Simulation summary

compound & case & theory & remark & quadrupole coupling C_Q of ⁶⁷Zn [MHz] & field-gradient asymmetry η \\
\hline
a-InGaZnO$_4$ (low density, 5.24 g/cc) & Zn atom (bonded to 4 O; 3.30 Å from the defect) at an O vacancy holding one H (charge -1; as H on metal; the missing O was bonded to 2 Ga and 1 Zn; nearest metals Ga at 1.7 Å, Ga at 1.8 Å, Zn at 3.1 Å, Zn at 3.3 Å and In at 3.4 Å) & DFT (r2SCAN) & such values missed their lab check; a learned potential made the glass; metals trap two of the electrons, and in HSE06 such forms are almost never as stable as charge +1 & 23.9 & 0.51 \\